ScVTa2O8 (P2) (+3% biaxial strain in the (001) plane) was studied in HSE06, where its largest local magnetic moment (spin contribution) equals 1.861 μB. Within HSE06+D3(BJ), C10H6N4O4 (Fmmm) (at 0.5 GPa) is found to have a lowest ω_opt(Γ) (< 0 if imaginary) of 86.93 cm⁻¹.